## HgCu₂O₄ [No. 88]
HSE06 results
calculated bandgap: 1.61 eV

## Sr(OH)Cl·2H2O [P4/nmm]
HSE06 results
calculated bandgap: 6.84 eV

## ordered Sb₂Se₂.₂₅S₀.₇₅ [No. 2]
HSE06 results
calculated bandgap: 1.48 eV

## Y6CuAu5 [Cmmm]
r2SCAN results
calculated bandgap: 0.00 eV

## RhTlRbCl₆ [No. 149]
HSE06 results
calculated bandgap: 0.84 eV

## MoCs₂Br₂F₄ [No. 139]
HSE06 results
calculated bandgap: 2.50 eV

## K2TcI2Cl4 [C2/m]
r2SCAN+rVV10 results
calculated bandgap: 1.73 eV

## LuCeLi₂F₈ [No. 82]
HSE06 results
calculated bandgap: 4.87 eV